Calculated properties

- B-doped Σ9 (114)[1-10] symmetric tilt grain boundary of fcc Rh, Γ = 1/1.23 atoms/nm²: GGA-PBEsol (remark: the same calculation in r2SCAN missed its lab check) segregation energy from an interstitial site in bulk Rh (negative if bound) (most stable site) -0.65 eV